| formula | system | method | remark | result |
|---|---|---|---|---|
| amorphous indium gallium zinc oxide with an atomic ratio of In:Ga:Zn = 3:1:1 | O atom (bonded to 2 In and 2 Zn at 1.96 to 2.18 Å), pristine, quenched model 4 | r²SCAN | such values missed their lab check; a learned potential made the glass | ¹⁷O quadrupole coupling C_Q (eQV_zz/h) 1.93 MHz; asymmetry parameter η of the electric field gradient tensor 0.81 |
| amorphous indium gallium zinc oxide with an atomic ratio of In:Ga:Zn = 1:1:2 | O atom (bonded to 1 In and 2 Ga; 3.66 Å from the defect) at interstitial H (charge -1; as a hydroxyl; nearest metals Ga at 2.4 Å, In at 2.6 Å, Zn at 2.9 Å, Ga at 3.1 Å and Ga at 3.3 Å) | r²SCAN | such values missed their lab check; a learned potential made the glass; metals trap two of the electrons, and in HSE06 such forms are almost never as stable as charge +1; includes a lasting rearrangement of the glass | ¹⁷O quadrupole coupling C_Q (eQV_zz/h) 5.52 MHz; asymmetry parameter η of the electric field gradient tensor 0.30 |
| amorphous InGaZnO4 of low density (5.24 g/cm³) | O atom (bonded to 1 In, 1 Ga and 1 Zn at 1.84 to 2.13 Å), defect-free, quenched sample 4 | r2SCAN with semicore states | such values missed their lab check; a learned potential made the glass | ¹⁷O quadrupole coupling C_Q (eQV_zz/h) 4.10 MHz |
| amorphous Ga-Zn oxide (Ga:Zn = 5:1) | O atom (bonded to 3 Ga; 2.96 Å from the defect) at interstitial H (charge +1; as a hydroxyl; nearest metals Ga at 2.4 Å, Ga at 2.6 Å, Ga at 2.6 Å, Ga at 2.8 Å and Ga at 3.4 Å) | HSE06 on r2SCAN geometries | such values missed their lab check; a learned potential made the glass; includes a lasting rearrangement of the glass | ¹⁷O quadrupole coupling C_Q (eQV_zz/h) 4.81 MHz |